Computed values

When CsGaCl3 (space group Pm-3m, No. 221) (started as Pm-3m) is calculated with SevenNet-0 (machine-learned potential), the G_VRH is 13.72 GPa, the polycrystalline Young's modulus (Hill) is 35.20 GPa, the C11 is 44.20 GPa, the C12 is 18.42 GPa, the C44 is 14.30 GPa and the polycrystalline Poisson's ratio ν (Hill average) is 0.283. When In5P4As (space group R-3m, No. 166) is calculated with HSE06 hybrid DFT (remark: doubtful), the mean density of states in a window of roughly ±0.2 eV centred on E_F is 0.384 states/eV per atom. When Be2Ge2P3Sb (space group C2, No. 5) is calculated with r2SCAN meta-GGA, the calculated bandgap energy is 0.64 eV. We ran DFT-LDA on CoRh (space group P4/nmm, No. 129) and found that its lowest zone-center optical phonon frequency (negative if imaginary) is 153.8 cm⁻¹.